Simulation summary

1. NbAs (space group I41md), free-standing 1.13 nm thick (112) film, 10 atomic layers, unlike faces with the top one Nb-terminated, with 3.2 F atoms/nm² adsorbed in an ordered layer on the top face: PBEsol on rescaled r2SCAN geometries (remark: this method missed its lab check on elements' work functions) work function (mean of the top and bottom faces) 4.43 eV
2. PdSi (space group Pnma), free-standing 0.57 nm diameter [010] nanowire, 6 atoms per repeat, as Pd3Si3: RPBE on rescaled r2SCAN geometries (remark: this method missed its lab check on elements' work functions; counted from a Fermi level inside its gap) work function 4.56 eV
3. initially bare Nb(110), after adsorbing 6.5 H per nm², 0.92 nm² cell: RPBE//r2SCAN+rVV10 (remark: r2SCAN+rVV10 missed its lab check on level shifts) work function 4.27 eV, change in work function from the unmodified surface -0.12 eV
4. titanium (Ti) (space group P6_3/mmc), free-standing [2-1-10] NW (diameter 0.87 nm), 10 atoms per unit cell: RPBE on rescaled r2SCAN geometries (remark: this method missed its lab check on elements' work functions) work function 3.52 eV
5. zirconium trialuminide (Al3Zr) (space group I4/mmm), free-standing [110] NW (diameter 0.79 nm), D0₂₃ structure, repeat unit Al12Zr4 (16 atoms): r2SCAN (remark: this method missed its lab check on elements' work functions; magnetic here, unlike the bulk, perhaps spuriously) work function 3.97 eV
6. Ni2Si (space group Pnma), free-standing 0.74 nm thick (100) film, 18 atomic layers, both faces Ni-terminated and cut 0.63 Å above the next Ni layer: PBEsol on rescaled r2SCAN geometries (remark: this method missed its lab check on elements' work functions) work function 4.76 eV
7. nickel (Ni) (space group Fm-3m), free-standing [100] NW (diameter 0.59 nm), 9 atoms per unit cell: r2SCAN on rescaled PBEsol geometries (remark: this method missed its lab check on elements' work functions) work function 4.16 eV
8. zirconium disilicide (ZrSi2) (space group Cmcm), unsupported (001) film with a thickness of 0.55 nm, made, thickness of 3 atomic planes: RPBE on rescaled r2SCAN geometries (remark: this method missed its lab check on elements' work functions) work function 4.14 eV